a-InZnO (In:Zn = 1:5), Zn atom (bonded to 4 O at 1.93 to 2.07 Å), pristine, quenched model 6 by HSE06 on r2SCAN geometries (remark: such values missed their lab check; a learned potential made the glass; the sign means little, as η is near 1) -> zinc-67 quadrupolar coupling C_Q -21.8 MHz
unmodified platinum (111), ordered monolayer of the phosphonic acid C6H7O3P (R-PO(OH)2 → RPO3H* + ½ H2, R = phenyl) by r2SCAN+rVV10 on rev-vdW-DF2 geometries (remark: not checked against measurements; a small difference, which magnifies errors; at one density or more, includes a rearrangement of the surface) -> ΔE_rxn per additional molecule for a coverage change from 4.28 to 5.00 nm⁻² (exothermic if negative) -2.0 eV
adsorbate-free α-Al2O3(1-102), ordered monolayer of the carboxylic acid C9H18O2 (R-COOH → RCOO* + H*, R = octyl, H* on a surface anion), grafting density 4.11 molecules/nm², 1 per simulation cell by rev-vdW-DF2 (remark: not checked against measurements) -> energy change per molecule on reaction of the gas with the uncoated surface (negative if energy is released) -3.57 eV, SAM formation energy per area vs the unfunctionalized surface and gas-phase precursor (favorable when negative) -14.7 eV/nm²
adlayer of AlCl on Al-terminated D023-ZrAl3(110), in-plane cell area 1.47 nm² by r2SCAN+rVV10//rev-vdW-DF2 (remark: not checked against measurements) -> average adsorption energy per adsorbate at a coverage of 0.7 nm⁻² (negative if bound) -2.24 eV, average adsorption energy per adsorbate at a coverage of 2.7 nm⁻² (negative if bound) -2.46 eV, average adsorption energy per adsorbate at a coverage of 4.1 nm⁻² (negative if bound) -2.46 eV, average adsorption energy per adsorbate at a coverage of 5.4 nm⁻² (negative if bound) -2.47 eV, average adsorption energy per adsorbate at a coverage of 6.8 nm⁻² (negative if bound) -2.41 eV, average adsorption energy per adsorbate at a coverage of 8.2 nm⁻² (negative if bound) -2.36 eV
gas-phase ligand-exchange reaction Ta(CH3)3Cl2 + GeH4 → TaH(CH3)3Cl + GeH3Cl by ωB97X-D3(BJ) -> d(Ta-Cl) for the reacting bond of reactant 1 2.33 Å, Mayer bond order (MBO) of the reactive Ta–Cl bond in the first reactant 1.11, Hirshfeld charge q_Ta in reactant 1 0.68 e, separation between the Ge and H atoms of the second reactant's reacting bond 1.53 Å, Mayer bond order of the reacting Ge-H bond in the second reactant 0.96, germanium partial charge in reactant 2 (Hirshfeld scheme) 0.24 e
wurtzite AlN (P63mc), Al on N's site, net spin 2 μB at charge 0 and 1 μB at charge -1 by HSE (remark: such energies were too low in their lab check) -> vertical emission energy for radiative electron capture at charge state 0 0.91 eV, vertical electron photoionization energy of the defect in charge state -1 2.26 eV, vertical photoluminescence energy for hole capture at charge -1 3.33 eV, vertical optical transition energy for hole ionization at q = 0 4.69 eV
intermediate of the gas-phase ligand exchange Ru(Me-amd)2(CO)2 + BCl3 → Ru(Me-amd)Cl(CO)2 + BCl2N(C(CH3)(NCH3))(CH3), singlet, with both the old and the new bonds; Me-amd: N,N'-dimethylacetamidinate by r2SCAN-D4//ωB97X-D3(BJ) (remark: not checked against measurements) -> enthalpy relative to the separated reactants at 298 K -114.5 kJ/mol
3C-SiC (F-43m), interstitial Si, 3C polytype, charge +2, spin 1, about C3v symmetry, nucleus: C with 4 Si at 1.88 to 1.89 Å, 5.67 Å from the atom with the most spin, mean of 9 alike by r2SCAN on HSE06 geometries (remark: the ground state is unsure; the cell is far too small for this state; in a test radical the isotropic part was over 25% off the all-electron value) -> isotropic ¹³C hyperfine coupling constant 7.42 MHz, anisotropic ¹³C HFC A_aniso (A∥ = A_iso + 2A_aniso) 0.02 MHz
decomposition of MoBr4* to MoBr3* + Br* over silicon-terminated Mo3Si(110) with preadsorbed chlorine (7.4 atoms/nm²), in-plane cell area 1.35 nm² by optB88-vdW//rev-vdW-DF2 (remark: the same calculation in rev-vdW-DF2 missed its lab check on clean surfaces' barriers; the layer rearranges into a higher form than its reference, and a lower one may exist; it binds differently on the clean surface) -> E_TS(covered) − E_TS(clean), both relative to the gas phase 2.63 eV
zircon-type HfSiO4, P_Si–F_O center, charge -4, C1 symmetry, local vibrational mode: the highest of 3, mainly a stretch of O-P, in a phonon gap by HSE06 at r2SCAN's lattice (remark: its lab check passed, but had no case like this) -> harmonic frequency 794 1/cm
COOH(ads) on Ru(0001) (1.9 CH3C5H4/nm² preadsorbed), in-plane cell area 1.59 nm² by r2SCAN+rVV10//rev-vdW-DF2 (remark: the same calculation in rev-vdW-DF2 missed its lab check on clean surfaces; the clean surface's cell may differ in width) -> weakening of adsorption relative to the clean surface (positive if weaker) -0.19 eV
diamond cubic Si, Pt_Si–Ga_Si center, charge 0, spin 1/2, about Cs symmetry, nucleus: Ga with 3 Si at 2.39 to 2.41 Å and 1 Pt at 2.50 Å, part of the defect, 2.5 Å from the atom with the most spin by DD-PBE0 on HSE06 geometries (remark: the isotropic part lacks core polarization) -> Fermi contact term for ⁶⁹Ga -34.4 MHz, ⁶⁹Ga anisotropic hyperfine parameter b (A∥ = a + 2b) 3.65 MHz
single-layer MoS2 loaded with 8.6 nm⁻² of added O, recoil ejection of SO from the surface, single trajectory, 3.075 eV kick to the whole SO group along the outward normal (2 S-O surface bonds, S 3.25 Å below the topmost atom), 1.40 nm² cell at 0 K, fragment taken as the kicked atoms with the ligands they carried, less any lost on the way by r2SCAN molecular dynamics (remark: may be off, as the trajectory didn't conserve energy well) -> fragment rise at 146.37 fs 3.53 Å, fragment rise at 179.37 fs 4.02 Å, fragment rise at 215.36 fs 4.51 Å, fragment rise at 263.36 fs 5.03 Å, fragment rise at 314.36 fs 5.50 Å, fragment rise at 377.36 fs 6.00 Å
CH3CH2OH on CO/Ir(111) at a precoverage of 7.8 CO/nm², in-plane cell area 1.03 nm² by rev-vdW-DF2 (remark: this method missed its lab check on clean surfaces; the layer rearranges into a higher form than its reference, and a lower one may exist) -> chemisorption or physisorption energy (negative if bound) -0.55 eV, weakening of adsorption relative to the clean surface (positive if weaker) 0.23 eV
rhombohedral LaAlO3 (R-3c), Sr on La's site next to interstitial H, charge 0 by r²SCAN -> Bader charge of one O atom 3.5 Å from the defect center -1.56 e, average Bader charge of 2 O atoms 3.7 Å from the defect center -1.56 e, Bader charge of one O atom 4.1 Å from the defect center -1.57 e
single adatom of Cu on Al(111) with one quarter of its top-layer sites taken by Ta by transition-state theory on RPBE with r2SCAN+rVV10's prefactor (remark: not checked against measurements; the adatom is metastable, as it's lower once it enters or rearranges the surface; the added element's arrangement is assumed) -> per-path rate constant for hopping in the lowest-barrier direction at 25 °C 4.4e+07 s⁻¹, per-path rate constant for hopping in the lowest-barrier direction at 100 °C 3.7e+08 s⁻¹, per-path rate constant for hopping in the lowest-barrier direction at 250 °C 4.1e+09 s⁻¹, per-path rate constant for hopping in the lowest-barrier direction at 400 °C 1.6e+10 s⁻¹
the reaction WCl5(g) + 5/4 CH3OH(g) → W(s) + 5/4 CO(g) + 5 HCl(g) by ωB97M-V with measured sublimation enthalpies (remark: this method missed its lab check) -> reaction enthalpy at 298 K 1.02 eV
adsorbate-free (10-10) surface of wurtzite-type ZnO, reaction N2H4 → NHNH2* + H* (dissociative adsorption), A = 1.34 nm² per surface cell by rev-vdW-DF2//r2SCAN+rVV10 (remark: r2SCAN+rVV10 missed its lab check on barriers; a lower path may exist) -> energy barrier measured from the adsorbed state 0.71 eV, TS energy vs. separated reactants -1.12 eV, reverse activation energy 0.43 eV
OSG (SiCOH) with one methyl group per three Si atoms (modeled as Si30C10O55H30), reaction Si-O + HBr → Si-Br + H-O of one molecule with one Si-O bond, a single typical 1.62 Å bond between the attacked Si (bound to 4 O) and the leaving O (bound to 2 Si, bond angle 137°) by r2SCAN+rVV10 (remark: the glass is a bond-switching model) -> change in zero-point energy on forming the prereaction complex from the gas-phase molecule and the empty glass 0.05 eV
a-In–Ga–Zn–O with cation ratio In:Ga:Zn = 10:1:1, In atom (bonded to 5 O at 2.07 to 2.27 Å), pristine, quenched model 5 by HSE06 on r2SCAN geometries (remark: such values missed their lab check, which had only other elements; a learned potential made the glass) -> ¹¹⁵In quadrupolar coupling constant C_Q 211 MHz
monoclinic ZrO2, N_O–C_O center, net charge +1, oxygen site of coordination number 3, defect symmetry C1 by RPBE at r2SCAN's lattice -> C-N bond distance at the defect site 1.286 Å
bilayer of BiTeBr (Te-Bi-Br from the bottom) in AbC AcB stacking, sites labeled bottom to top, uppercase for anions and lowercase for cations by optB86b-vdW (remark: not checked against measurements; sensitive to the choice of valence shells) -> spacing of the atomic planes bounding the van der Waals gap 3.099 Å
the reaction SiH2Cl2* → SiHCl2* + H* on Si-terminated IrSi(011) (axes b < a < c) precovered with 19.1 Ir per nm², 1.57 nm² cell by rev-vdW-DF2 (remark: this method missed its lab check on clean surfaces' barriers; the saddle is mainly another motion than the bond's breaking) -> transition-state energy relative to the gas-phase reactant -0.64 eV
the aqueous cleavage of the Si-Si bond of Si(SiH3)2F-SiH3 (a cluster model of silicon) by OH⁻ with N(CH3)4⁺, 3 further explicit waters, etchant at 1 mol/L, its parts already together, associative path by r2SCAN-D4/SMD//B3LYP-D4 (remark: this method missed its lab check) -> reactant-complex free energy at 25 °C, referenced to the free reactants 19.6 kJ/mol, G_rel of the intermediate (adduct, 25 °C, separated reactants as reference) -3.6 kJ/mol, free energy of the second transition state (Si–Si bond breaking with hydrogen transfer) with respect to the isolated reactants at 25 °C 20.7 kJ/mol, relative Gibbs energy of the post-reaction complex (25 °C, separated reactants as zero) -98.3 kJ/mol
Co(0001) (clean surface), C atom (bonded to 3 H and C; one of 2 alike) of intact adsorbed acetone, surface coverage 1.19 nm⁻² by r2SCAN on r2SCAN+rVV10 geometries -> ground-state partial charge on C from Bader analysis 0.02 e, final-state partial charge on C from Bader analysis, including the charge of the core hole -1.11 e, core-hole-induced increase in the adsorbate's Bader electron count (overestimates CT) 0.60
α-cristobalite SiO2(101) with 4.9 single silanols per nm², gain peak (mostly the antisymmetric N-C stretch of CH2 bonded to C and N; the lower in wavenumber of 2 such) in the infrared difference spectrum (after less before, reacting groups only, field normal to the surface, 20 cm-1 line width) of the step O-H* + Hf(NEt2)4 → O-Hf(NEt2)3* + HNEt2, 1.6 nm² cell by r2SCAN+rVV10 (remark: such values missed their lab check in r2SCAN+rVV10; the product may have lower forms) -> harmonic vibrational frequency 1144 1/cm
bilayer of MoSSe (Se-Mo-S from the bottom) over MoSSe (S-Mo-Se from the bottom) along the sliding path from AbA BcB to AbA CaC, compressive normal stress of 4 GPa across the layers, letters run bottom to top, capital letters denote anions by DFT-LDA (remark: not checked against measurements) -> line energy of a shear domain wall in the Frenkel-Kontorova model 1.598 eV/nm, energy per unit length of a tensile strain soliton (FK model) 2.555 eV/nm, tensile domain wall thickness in the FK model 3.71 nm
surface-hydroxylated m-HfO2(001) (7.6 OH_br/nm²), Zr atom (in C9H17N2Zr; bonded to H, 2 N and 6 C, and to 3 O of the surface) of the adsorbed product of the step O-H* + ZrCp(NMe2)3 → O-Zr(C5H5)(NMe2)2* + HNMe2, surface coverage 0.95 nm⁻² by r2SCAN+rVV10 (remark: the product may have lower forms) -> max. Zr-O bond length (adsorbate-substrate) 2.20 Å, z coordinate relative to the highest non-hydrogen atom of the slab without adsorbate 1.2 Å
V_O centre in the near-interface region of the SiO2/4H-SiC(1-100) system, 2.0 Å deep in the a-SiO2 layer measured from interface 1, bonded to 2 Si by HSE (remark: one site in one model; one charge is only metastable; a nearby site is lower; a lower state of another sort isn't counted; this method missed its lab check; includes rebonding) -> optical charge-transition level from charge +1 to 0, relative to the 4H-SiC VBM 1.01 eV, E_rel (q: +1 → 0, after the vertical transition) 1.68 eV, total mass-weighted displacement, +1/0 3.7 amu^½ Å
short-circuited capacitor of (100)-oriented tetragonal HfO2 (space group P42/nmc) with (0001)-oriented ruthenium electrodes, 8 cation planes thick, clamped to the polar phase's lattice, pseudocubic indices, fourfold axis in the plane along the polar phase's long axis, hcp Ru strained to fit the film, abrupt single-domain model by LDA on r2SCAN+rVV10 geometries (remark: not checked against measurements; the electrode is strained by up to 6.4%; the film's middle turned polar) -> relative energy (same capacitor with a polar film = 0) 65 meV per formula unit
amorphous Si2N2O surface bearing 1.7 NH2 groups, 3.4 OH groups and 3.4 NH groups per square nanometer, etch step (*O)2Si(OH)2 + H2O(g) → (*O)Si(OH)3 + *OH (H2O breaking the Si-O back bond, with a neighbouring group of the surface as the proton's relay; once the site has reacted with 1 H2O), reacting Si initially has O nearest neighbors at 1.60, 1.63, 1.63 and 1.63 Å and loses its bond to the one at 1.63 Å, 1.18 nm² cell by transition-state theory on HSE06-D3(BJ)//r2SCAN+rVV10 (remark: r2SCAN+rVV10 missed its lab check on barriers; its edge-sharing tetrahedra may be unusually reactive; one patch of a glass that a learned potential made; one site of one small amorphous model; the surface is metastable, as it has a lower form) -> log₁₀[r(1 Torr, 250 °C)/s⁻¹] for reaction from the gas phase (r per free site) -1.9, log₁₀[r(1 Torr, 600 °C)/s⁻¹] for reaction from the gas phase (r per free site) -0.3, common logarithm of the rate coefficient in s⁻¹ for crossing the barrier from the adsorbed state at 25 °C -5.2, common logarithm of the rate coefficient in s⁻¹ for crossing the barrier from the adsorbed state at 250 °C 2.5, common logarithm of the rate coefficient in s⁻¹ for crossing the barrier from the adsorbed state at 600 °C 6.7
SiH2I2/C54-TiSi2(111) (Si termination, Cl precoverage 10.3 nm⁻²), in-plane cell area 1.36 nm² by optB88-vdW//rev-vdW-DF2 (remark: the same calculation in rev-vdW-DF2 missed its lab check on clean surfaces; the surface itself rearranges; the layer rearranges into a lower form than its reference; a pose with a barely broken bond is lower; an adsorbed state may be short-lived; it may split as it lands; the layer has a lower arrangement that the search missed; may include a further rebuilding of the surface; it binds differently on the clean surface) -> weakening of adsorption relative to the clean surface (positive if weaker) -0.10 eV